Computed values

crystal & space group & case & theory & result \\
\hline
CdZnGe2As4 & I-4, No. 82 & - & r2SCAN meta-GGA & u_rms of Cd along c at 298 K 0.122 Å; Cd RMS displacement ⊥ c at 298 K 0.116 Å; u_rms of Zn along c at 298 K 0.115 Å; Zn RMS displacement ⊥ c at 298 K 0.114 Å; u_rms of Ge along c at 298 K 0.089 Å; Ge RMS displacement ⊥ c at 298 K 0.093 Å \\
MgAl2S4 & R-3m & - & r2SCAN+rVV10 and r2SCAN & vibrational frequency with the highest IR intensity 363 cm-1; integrated IR intensity (strongest peak) 1618 km/mol; total IR intensity 3127 km/mol; wavenumber of the highest-lying longitudinal polar phonon 596 cm-1 \\
Bi2SeS2 & Immm & - & HSE06 + spin-orbit coupling & thermoelectric power of the undoped crystal at 300 K with density-of-states scattering -29 μV K⁻¹; thermoelectric power of the undoped crystal at 600 K with density-of-states scattering -91 μV K⁻¹; thermoelectric power of the undoped crystal at 900 K with density-of-states scattering -120 μV K⁻¹ \\
Ag2HgSiS4 & I-42m, No. 121 & - & r2SCAN meta-GGA & mass-specific isochoric heat capacity at 298 K 0.313 J/(g K) \\
C4H14CdCl4N2 & P2_1/c, No. 14 & electrons in the conduction band & r2SCAN + spin-orbit coupling & Seebeck coefficient (1e+18 cm⁻³ doping, 600 K) -578 μV K⁻¹; Seebeck coefficient (1e+19 cm⁻³ doping, 600 K) -380 μV K⁻¹; Seebeck coefficient (1e+20 cm⁻³ doping, 600 K) -191 μV K⁻¹; Seebeck coefficient (1e+21 cm⁻³ doping, 600 K) -41 μV K⁻¹ \\
CuGa2AsTe2 & I-4m2 & - & r2SCAN+rVV10 & mean phonon frequency ⟨ω⟩ for Cu atoms 139 cm-1; mean phonon frequency ⟨ω⟩ for Ga atoms 166 cm-1; mean phonon frequency ⟨ω⟩ for As atoms 178 cm-1; mean phonon frequency ⟨ω⟩ for Te atoms 125 cm-1 \\
LiLa2ReO6 & P21/c & - & HSE06 hybrid DFT & high-frequency dielectric constant 4.73; index of refraction (n) 2.17; birefringence 0.040; sub-bandgap reflectance 0.137; clamped-ion polarisability 16.5 Å³ per formula unit \\
AgAlTeSe & I2_12_12_1, No. 24 & - & r2SCAN meta-GGA & refractive index na (E ∥ a) 2.628; refractive index nb (E ∥ b) 2.652; nc 2.593 \\